First-principles data

Compound & Space group & Method & Density [g/cm³] & Energy above competing phases [meV/atom] & Cohesive energy [eV/atom] \\
\hline
LiTaSiO5 & Cc & r2SCAN meta-GGA & 5.13 & 11 & 6.53 \\